| Crystal | Space group | Case | Method | Remark | Result |
|---|---|---|---|---|---|
| atomic Si adsorbed on Si-terminated tetragonal MoSi2(112) precovered with 14.5 O per nm² | - | lateral cell area: 1.24 nm² | rev-vdW-DF2 | the surface itself rearranges; the layer rearranges into a higher form than its reference, and a lower one may exist; the layer has a lower arrangement that the search missed; may include a further rebuilding of the surface | shortest bond from adsorbate Si to surface Si 2.32 Å; shortest bond from adsorbate Si to surface Mo 2.66 Å |
| the reaction SiFI* → SiF* + I* on Si-terminated PtSi(011) (axes b < a < c) | - | - | RPBE//rev-vdW-DF2 | not checked against measurements | reaction energy (each species adsorbed separately) -0.46 eV |
| reaction CNH* → CN* + H* on Si-terminated ZrSi2(021) (axes c < a < b) | - | - | rev-vdW-DF2 | - | N-H distance in the transition state (breaking bond) 1.29 Å; magnitude of the transition state's imaginary frequency (rigid slab) 1013 cm-1; net Bader charge on the adsorbate in the transition state -1.04 e; zero-point correction to the forward barrier -0.20 eV |
| reaction Rh(acac)(CO)2* → Rh(CO)2* + acac* on Rh(111) precovered with 5.1 H per nm² | - | 1.57 nm² cell, acac: acetylacetonate | r2SCAN+rVV10//rev-vdW-DF2 | the same calculation in rev-vdW-DF2 missed its lab check on clean surfaces' barriers; DFT didn't follow the whole path; the slab's lower magnetic state isn't used | activation barrier from the adsorbed reactant 1.02 eV; energy of the transition state relative to the gas-phase reactant -2.80 eV; energy of the transition state less that on the clean surface, both relative to the gas 0.20 eV |
| loss of Cl⁻ from gaseous Al(SiH3)Cl⁻ to give Al(SiH3) | - | - | ωB97M-V//ωB97X-D3(BJ) | not checked against measurements | dissociation energy at 0 K 2.07 eV |
| the gas-phase reaction GeMe3(nBu) → GeHMe3 + C4H8 | - | C4H8: 1-butene | PBE0-D3(BJ) | - | magnitude of the transition state's imaginary frequency 854 cm-1; C-H distance in the transition state (breaking bond) 1.698 Å; Ge-C distance in the transition state (breaking bond) 2.408 Å; Ge-H distance in the transition state (forming bond) 1.743 Å |
| cyclo[C(CHC)CHCHCHCH] adsorbed on Ru(0001) precovered with 2.0 CN per nm² | - | lateral cell area: 1.02 nm² | rev-vdW-DF2 | this method missed its lab check on clean surfaces | formation energy (against CH4(g) and H2(g)) 5.51 eV; change in adsorption energy from the clean surface (positive if weaker) -0.04 eV |
| gaseous SF5Cl | - | name: chloropentafluorosulfur | ωB97M-V//ωB97X-D3(BJ) | - | Cl 3p share of the extra electron's orbital in the relaxed anion 38 %; F 2p share of the extra electron's orbital in the relaxed anion 29 %; S 3s share of the extra electron's orbital in the relaxed anion 22 %; S 3p share of the extra electron's orbital in the relaxed anion 8 %; root-mean-square radius of the extra electron's orbital in the relaxed anion 1.9 Å |
| Ti(N(CH3)2)Cl adsorbed on Al-terminated Al3Ti(110) | - | - | optB88-vdW//rev-vdW-DF2 | the same calculation in rev-vdW-DF2 missed its lab check; the program warned about an electronic state | formation energy (against Ti(s), CH4(g), NH3(g), HCl(g) and H2(g)) -1.39 eV |
| amorphous WO3 with an OH density of 4.1 nm⁻², as a model of native W oxide | - | bis(ethylcyclopentadienyl)ruthenium adsorbed on a full inhibitor layer of butylphosphonic acid (bound by BuPO3H2 + OH* → PC4H10O3* + H2O; 1.4 per nm²), slab cell with a surface area of 1.46 nm² | transition-state theory on r2SCAN+rVV10 | not checked against measurements; its electronic state is in doubt; one patch of a glass that a learned potential made; with estimated vibrations | Arrhenius activation energy of molecular desorption (250 °C) 0.94 eV; log10 of the prefactor of molecular desorption in s⁻¹ (250 °C) 18.2; log10 of the rate constant of molecular desorption in s⁻¹ (150 °C) 7.0; log10 of the rate constant of molecular desorption in s⁻¹ (250 °C) 9.2; log10 of the rate constant of molecular desorption in s⁻¹ (350 °C) 10.6 |
| amorphous SiO2 with 4.1 OH per nm² | - | reaction O-H* + Si(OH)(OtBu)3 → O-Si(OH)(OtBu)2* + tBuOH (Si(OH)(OtBu)3 = tris(tert-butoxy)(hydroxy)silane), 1.45 nm² cell, gas at 10 Pa | transition-state theory on r2SCAN+rVV10 | this method missed its lab check on sticking probabilities; one patch of a glass that a learned potential made; the slab has a lower form; with estimated vibrations | log10 of the net rate per site in s⁻¹, ignoring competing reactions (150 °C) -4.8; log10 of the net rate per site in s⁻¹, ignoring competing reactions (250 °C) -3.4; log10 of the net rate per site in s⁻¹, ignoring competing reactions (350 °C) -3.5; log10 of the net rate per site in s⁻¹, ignoring competing reactions (450 °C) -3.7 |
| β-silicon nitride | - | complex formed by a vacancy on the nitrogen sublattice and a phosphorus atom occupying a silicon lattice site (VN–PSi), charge +2, on the N site with 3 Si at 1.73 to 1.74 Å, atom: N with 1 P at 1.72 Å and 2 Si at 1.77 to 1.80 Å, 1.7 Å from the defect | PBEsol ΔSCF on r2SCAN geometries | such values missed their lab check | core-level N 1s binding-energy shift (relative to the same site in the perfect crystal) 1.38 eV; core-level N 1s binding-energy shift (relative to the mean over N's sites in the perfect crystal) 1.48 eV |
| adsorbed N(CH3)2 on the silicon-terminated (210) surface of TiSi (indexed with b < c < a) | - | - | rev-vdW-DF2 | this method missed its lab check | formation energy (against CH4(g), NH3(g) and H2(g)) 1.04 eV |
| freestanding Hf0.5Zr0.5O2 membrane with (011) faces and 8 cation layers, derived from the polar oIII polymorph (Pca2_1) | - | polar axis c, Hf and Zr in alternate planes, at +1.5% biaxial strain, bare, faces named by its polarization as cut | one-shot HSE06 on r2SCAN+rVV10 orbitals and geometries | not checked against measurements | energy of the equally strained crystal that it was cut from relative to the bulk monoclinic (P21/c) phase without strain 82.8 meV per cation |
| diamond cubic silicon | Fd-3m | single vacancy (VSi), charge +1, spin 1/2, about D2d symmetry, nucleus: Si with 4 Si at 2.35 to 2.39 Å, 3.9 Å from the atom with the most spin, mean of 8 alike | DD-PBE0 on HSE06 geometries | the ground state is unsure; may not be the lowest state of this charge; not fully relaxed; not the lowest state that a search found; the isotropic part lacks core polarization | isotropic ²⁹Si hyperfine coupling a -7.97 MHz; axial ²⁹Si hyperfine coupling b (A∥ = a + 2b) -2.03 MHz |
| aqueous oxidation of the Si-Si bond of Si(OSiH3)3-SiH3 (a cluster model of silicon under its native oxide) by H2O2 | - | 3 additional explicit water molecules, 1 M etchant, single-step oxidation | ωB97M-V/SMD//B3LYP-D4 | this method missed its lab check | gas-phase electronic part of the Gibbs energy barrier at 25 °C 31.6 kJ/mol; continuum solvation part of the Gibbs energy barrier at 25 °C 16.8 kJ/mol; zero-point part of the Gibbs energy barrier at 25 °C 1.5 kJ/mol; thermal enthalpy part of the Gibbs energy barrier at 25 °C -6.1 kJ/mol; entropic (-TΔS) part of the Gibbs energy barrier at 25 °C 71.0 kJ/mol |